Calculated properties

compound, theory, interface separation energy [J/m²], d_min (film–substrate) [angstrom], interface dipole [eV]
orthorhombic perovskite BaTiO3(100) grown on SrSnO3(010), r2SCAN+rVV10, 2.97, 1.92, 2.55